Computed values

Compound	Space group	System	Theory	Remark	Substitution energy [eV]
monoclinic HfO2	P21/c	P substituting for O (3-fold site), 1 in 16	SevenNet-l3i5 (machine-learned potential)	-	7.40
orthorhombic ordered GaAs0.5Sb0.5	Pmm2	Ge replacing As (site 1 of 2), 1 in every 6 substituted	DFT (PBE)	-	0.92
W4GeSi7	Amm2	Ni substituting for Si (site 1 of 5), 1 in 21	DFT (r2SCAN)	-	1.31
monoclinic Al3 Ga4 Sb7	Cm	Te replacing Sb (site 1 of 7), 1 in every 21 substituted	DFT (r2SCAN)	doubtful	0.37
β-Si3N4	P63/m	O substituting for N (site 1 of 2), 1 in 24	r2SCAN+rVV10	doubtful	1.55
Li3OCl	Pm-3m	Se substituting for Cl, 1 in 8	PET-OMat-S (machine-learned potential)	-	2.27
cubic As4 B1 Ga3	P-43m	C replacing As, 1 in every 16 substituted	PET-OMat-S (machine-learned potential)	-	1.65
orthorhombic Hf1 Mo1 O8 V2	Cmmm	Ti replacing vanadium, 1 in every 4 substituted	DFT (r2SCAN)	doubtful: it includes the strain energy of another functional's geometry	-2.16
trigonal ordered TaS0.5Se1.5	P3m1	As replacing Se (site 3 of 3), 1 in every 12 substituted	r2SCAN+D3(BJ)	-	1.74
Cs2AgAlCl6	Fm-3m	Ge substituting for Al, 1 in 4	DFT (r2SCAN)	-	3.57
Ga5AlP3As3	Pm	Te substituting for As (site 2 of 3), 1 in 6	PET-OMat-S (machine-learned potential)	-	0.62
triclinic Nb1 O8 Ti2 V1	P1	Pb replacing Ti (site 2 of 2), 1 in every 6 substituted	DFT (PBEsol)	doubtful: it includes the strain energy of another functional's geometry	5.42